DFT results

a 3-layer stack of MoS2 in AbA BcB AbA stacking, sites lettered from the bottom, anions in capitals, doped by two symmetric gates, carriers at 300 K, atoms held fixed, steps are vacuum above minus below, each extrapolated to the plane midway between the outermost atoms
functional: rev-vdW-DF2
remark: the same calculation in r2SCAN+rVV10 missed its lab check
electrostatic potential jump at a sheet hole density of 3×10¹³ cm⁻²: 0.0 mV
electrostatic potential jump at a sheet hole density of 1×10¹³ cm⁻²: 0.0 mV
electrostatic potential jump at a sheet hole density of 0.3×10¹³ cm⁻²: 0.0 mV
electrostatic potential step without doping: 0.0 mV
potential jump when doped with 0.3×10¹³ e⁻/cm²: 0.0 mV
potential jump when doped with 1×10¹³ e⁻/cm²: 0.0 mV